Simulation summary

| formula | case | theory | remark | Bader charge of S (ground state) [e] | Bader charge of S (with the core hole, counting its charge) [e] | adsorbate's gain of Bader electrons with the core hole (which overstates the charge transfer) |
|---|---|---|---|---|---|---|
| (2×2)-O/Ru(0001) (0.25 ML, hcp hollow) | S atom (bonded to H and C, and to Ru of the surface; donating an H bond to O) of intact adsorbed MeSH, surface coverage 0.99 nm⁻² | r²SCAN on r²SCAN+rVV10 geometries | - | 0.03 | -0.11 | 0.61 |
| clean monoclinic HfO2(-111) surface | S atom (in SH; bonded to H, and to Hf of the surface) of reacted H2S (split into SH (on Hf) and H (on O)), surface coverage 0.76 nm⁻² | r²SCAN on r²SCAN+rVV10 geometries | other products may be lower | -0.60 | -0.34 | 0.30 |